Computed values

1. monoclinic W₂Mo₂SSe₇ (space group Pm, no. 6): HSE06@PBE theoretical band gap 1.3 eV